First-principles data

Ti<sub>4</sub>Co<sub>7</sub>Ge<sub>6</sub> [Im-3m], Sb<sub>Co</sub> (6-fold site), substitution level 1/14
functional: DFT (r2SCAN)
remark: doubtful: two programs disagree under PBEsol
net μ<sub>spin</sub> per cell: 18.04 μB

Ba<sub>3</sub>SrNb<sub>2</sub>O<sub>9</sub> [P-3m1], Pt<sub>Nb</sub>, substitution level 1/4
functional: DFT (r2SCAN)
net μ<sub>spin</sub> per cell: 1 μB
maximum local spin moment: 0.406 μB

InSnVBr6 [P312], Cd substituting for In, 1 in 6
functional: DFT (PBEsol)
net μ<sub>spin</sub> per cell: 13 μB
maximum local spin moment: 2.068 μB

SrCaSb [I4/mmm], Sn<sub>Sb</sub>, substitution level 1/10
functional: WC
net μ<sub>spin</sub> per cell: 1 μB
maximum local spin moment: 0.068 μB

HfV2O7 [Pa-3], As substituting for O (next to 2 V), 1 in 28
functional: vdW-DF-C09
net μ<sub>spin</sub> per cell: 1 μB
maximum local spin moment: 0.740 μB

stannite-type Cu<sub>2</sub>CdSiTe<sub>4</sub>, Se<sub>Cu</sub>, substitution level 1/8
functional: DFT (PBEsol)
remark: doubtful: the moment doesn't fit the electron count, so bands are partly filled on this k-mesh
net μ<sub>spin</sub> per cell: 0.594 μB
maximum local spin moment: 0.146 μB

In3SbS6 [P21/m], Si substituting for Sb, 1 in 4
functional: DFT (r2SCAN)
net μ<sub>spin</sub> per cell: 1 μB
maximum local spin moment: 0.283 μB

monoclinic gadolinia [C2/m], H<sub>O</sub> (site 3 of 5), substitution level 1/18
functional: DFT (PBEsol)
net μ<sub>spin</sub> per cell: 83 μB
maximum local spin moment: 6.830 μB